First-principles data

compound, case, functional, remark, energy of the vertical +1 → 0 charge transition level measured from the valence band edge of amorphous InGaZnO₄ [eV], E_relax after vertical transition (+1 → 0) [eV], energy of the vertical 0 → +1 charge transition level measured from the valence band edge of amorphous InGaZnO₄ [eV], E_relax after vertical transition (0 → +1) [eV], ΔQ (+1/0) [amu^½ Å]
"O_i near the amorphous SiO₂/amorphous InGaZnO₄ interface, model 2", "on the a-InGaZnO₄ side, 5.2 Å from interface 2, bonds: 1 O at charge +2, 1 Si and 2 Zn at charge -2", HSE, one site in one model; the defect moves or rebonds away from this site; its depth differs with its charge; this method missed its lab check; includes rebonding, 3.40, 2.25, -0.13, 1.28, 16.5